Formula & System & Theory & Remark & Result \\
\hline
the reaction IrF6(g) + 3 CH3CH(CH3)OH(g) → Ir(s) + 3 CH3C(CH2)OH(g) + 6 HF(g) & - & optB88-vdW//rev-vdW-DF2 & this method missed its lab check, putting depositions too far uphill & electronic reaction energy ΔE$_r$ -2.02 eV; ΔG at 200 °C with each gas at 1 bar -5.82 eV; ΔG at 300 °C with each gas at 1 bar -6.54 eV; ΔG at 400 °C with each gas at 1 bar -7.27 eV \\
amorphous InGaZnO$_4$ surface at a coverage of 6.9 OH per nm² & In atom (bonded to 3 C, and to O of the surface) of intact adsorbed InEt3, surface coverage 0.86 nm⁻² & r2SCAN+rVV10 & one small patch, and a learned potential made the glass; the surface is metastable, as it has a lower form & d$_{min}$(In–C) 2.20 Å; largest bonded In–C distance 2.21 Å; In(adsorbate)-O(surface) bond distance 2.29 Å; vertical offset Δz from the highest non-H atom of the pre-adsorption surface 1.9 Å \\